Calculated properties

Q: What does MS2 give for Mg2YAg in F-43m?
A: The density of states N(E) averaged over approximately EF ± 0.2 eV is 0.585 states/eV per atom and the avg. Fermi velocity vF is 4.381 10⁵ m/s.

Q: What does MS0 give for NaGeO6I in P312?
A: The cell volume per atom is 12.5 Å³ per atom.